Simulation summary

Task: estimate the HSE06 result for SrSn₂TeS₂ (C2) (remark: doubtful: it includes the strain energy of another functional's geometry).
Answer: ΔH_mix relative to SrSn₂Te₃ (Immm) and SrSn₂S₃ (Immm) 41.60 meV per atom

Task: estimate the HSE06 result for Sr₂Sn₄Te₅S (C2/m) (remark: doubtful: it includes the strain energy of another functional's geometry).
Answer: ΔH_mix relative to SrSn₂Te₃ (Immm) and SrSn₂S₃ (Immm) 16.28 meV per atom